{"formula": "AcScPuO6", "sg": "P-31c", "xc": "r²SCAN+U", "average QTAIM atomic volume of Sc [Å^3]": 8.5, "average QTAIM atomic volume of Ac [Å^3]": 23.1, "average QTAIM atomic volume of Pu [Å^3]": 13.9, "average QTAIM atomic volume of O [Å^3]": 15.9}
{"formula": "monoclinic Al4Ga5Ag2", "sg": "C2/m, #12", "xc": "r²SCAN", "average QTAIM atomic volume of Ag [Å^3]": 21.7, "average QTAIM atomic volume of Ga [Å^3]": 19.1, "average QTAIM atomic volume of Al [Å^3]": 13.5}
{"formula": "Y6Mg23As", "sg": "Fm-3m", "xc": "r²SCAN", "average QTAIM atomic volume of Y [Å^3]": 21.4, "average QTAIM atomic volume of Mg [Å^3]": 24.6, "average QTAIM atomic volume of As [Å^3]": 35.2}
{"formula": "K2GeBr4", "sg": "Fdd2", "xc": "r²SCAN+rVV10", "average QTAIM atomic volume of K [Å^3]": 21.5, "average QTAIM atomic volume of Ge [Å^3]": 20.2, "average QTAIM atomic volume of Br [Å^3]": 40.3}
{"formula": "monoclinic AuCs3HF", "sg": "P21/m, #11", "xc": "r²SCAN+rVV10", "average QTAIM atomic volume of Cs [Å^3]": 38.7, "average QTAIM atomic volume of Au [Å^3]": 48.0, "average QTAIM atomic volume of H [Å^3]": 21.9, "average QTAIM atomic volume of F [Å^3]": 18.8}
{"formula": "La3SnN2", "sg": "Pmmn", "xc": "r²SCAN+rVV10", "average QTAIM atomic volume of La [Å^3]": 23.0, "average QTAIM atomic volume of Sn [Å^3]": 46.0, "average QTAIM atomic volume of N [Å^3]": 17.1}
{"formula": "Mg2Ir", "sg": "I4/mcm", "xc": "r²SCAN", "average QTAIM atomic volume of Mg [Å^3]": 7.2, "average QTAIM atomic volume of Ir [Å^3]": 41.4}
{"formula": "K4AtO6", "sg": "R-3c", "xc": "r²SCAN", "average QTAIM atomic volume of K [Å^3]": 20.3, "average QTAIM atomic volume of At [Å^3]": 11.1, "average QTAIM atomic volume of O [Å^3]": 17.9}
{"formula": "Y3MgPt12", "sg": "P4/mmm", "xc": "r²SCAN", "average QTAIM atomic volume of Y [Å^3]": 12.1, "average QTAIM atomic volume of Mg [Å^3]": 5.0, "average QTAIM atomic volume of Pt [Å^3]": 18.8}
{"formula": "AgGa4Al7", "sg": "P-3m1", "xc": "r²SCAN", "average QTAIM atomic volume of Ag [Å^3]": 19.1, "average QTAIM atomic volume of Ga [Å^3]": 18.7, "average QTAIM atomic volume of Al [Å^3]": 14.7}
{"formula": "HfPd3", "sg": "R-3m", "xc": "r²SCAN", "average QTAIM atomic volume of Hf [Å^3]": 12.5, "average QTAIM atomic volume of Pd [Å^3]": 16.9}
{"formula": "PdTeSe4", "sg": "C2/m", "xc": "r²SCAN+rVV10", "average QTAIM atomic volume of Pd [Å^3]": 18.5, "average QTAIM atomic volume of Te [Å^3]": 29.7, "average QTAIM atomic volume of Se [Å^3]": 25.3}
{"formula": "tetragonal Ag2RbBr4", "sg": "P42/mmc, #131", "xc": "r²SCAN+rVV10", "average QTAIM atomic volume of Rb [Å^3]": 27.5, "average QTAIM atomic volume of Ag [Å^3]": 24.9, "average QTAIM atomic volume of Br [Å^3]": 38.7}
{"formula": "monoclinic AlCeK2Si4O12", "sg": "C2/c, #15", "xc": "r²SCAN+U", "average QTAIM atomic volume of K [Å^3]": 22.0, "average QTAIM atomic volume of Ce [Å^3]": 17.9, "average QTAIM atomic volume of Al [Å^3]": 3.5, "average QTAIM atomic volume of Si [Å^3]": 2.8, "average QTAIM atomic volume of O [Å^3]": 18.3}
{"formula": "triclinic C10H16N4O8P2", "sg": "P-1, #2", "xc": "r²SCAN+rVV10", "average QTAIM atomic volume of C [Å^3]": 9.6, "average QTAIM atomic volume of H [Å^3]": 3.3, "average QTAIM atomic volume of P [Å^3]": 2.9, "average QTAIM atomic volume of O [Å^3]": 17.6, "average QTAIM atomic volume of N [Å^3]": 14.8}
{"formula": "BaCa2MoN4", "sg": "Pmn21", "xc": "r²SCAN", "average QTAIM atomic volume of Ba [Å^3]": 27.1, "average QTAIM atomic volume of Ca [Å^3]": 13.8, "average QTAIM atomic volume of Mo [Å^3]": 12.4, "average QTAIM atomic volume of N [Å^3]": 19.9}
{"formula": "In2AlCrO6", "sg": "R3", "xc": "r²SCAN+U", "average QTAIM atomic volume of In [Å^3]": 11.7, "average QTAIM atomic volume of Al [Å^3]": 3.3, "average QTAIM atomic volume of Cr [Å^3]": 7.7, "average QTAIM atomic volume of O [Å^3]": 11.9}
{"formula": "cubic Ir3ScB", "sg": "Pm-3m, #221", "xc": "r²SCAN", "average QTAIM atomic volume of Sc [Å^3]": 9.7, "average QTAIM atomic volume of Ir [Å^3]": 18.3, "average QTAIM atomic volume of B [Å^3]": 5.3}
{"formula": "tetragonal Ru2MnScC", "sg": "P4/mmm, #123", "xc": "r²SCAN", "average QTAIM atomic volume of Sc [Å^3]": 10.1, "average QTAIM atomic volume of Mn [Å^3]": 11.7, "average QTAIM atomic volume of Ru [Å^3]": 17.9, "average QTAIM atomic volume of C [Å^3]": 8.4}
{"formula": "orthorhombic Ir5RhW2", "sg": "Amm2, #38", "xc": "r²SCAN", "average QTAIM atomic volume of W [Å^3]": 12.1, "average QTAIM atomic volume of Rh [Å^3]": 13.6, "average QTAIM atomic volume of Ir [Å^3]": 15.4}
{"formula": "monoclinic C6H24B2CrN2", "sg": "C2/c, #15", "xc": "r²SCAN+rVV10", "average QTAIM atomic volume of N [Å^3]": 8.9, "average QTAIM atomic volume of H [Å^3]": 7.6, "average QTAIM atomic volume of Cr [Å^3]": 12.9, "average QTAIM atomic volume of B [Å^3]": 3.8, "average QTAIM atomic volume of C [Å^3]": 8.4}
{"formula": "orthorhombic In6MgLa5", "sg": "Immm, #71", "xc": "r²SCAN", "average QTAIM atomic volume of La [Å^3]": 26.2, "average QTAIM atomic volume of Mg [Å^3]": 8.8, "average QTAIM atomic volume of In [Å^3]": 35.6}
{"formula": "cubic AlRhNiZr", "sg": "F-43m, #216", "xc": "r²SCAN", "average QTAIM atomic volume of Zr [Å^3]": 12.5, "average QTAIM atomic volume of Ni [Å^3]": 15.7, "average QTAIM atomic volume of Rh [Å^3]": 22.9, "average QTAIM atomic volume of Al [Å^3]": 8.8}
{"formula": "tetragonal Sn3AlPd4Sr2", "sg": "P-4m2, #115", "xc": "r²SCAN", "average QTAIM atomic volume of Sr [Å^3]": 19.3, "average QTAIM atomic volume of Pd [Å^3]": 25.3, "average QTAIM atomic volume of Al [Å^3]": 13.1, "average QTAIM atomic volume of Sn [Å^3]": 23.9}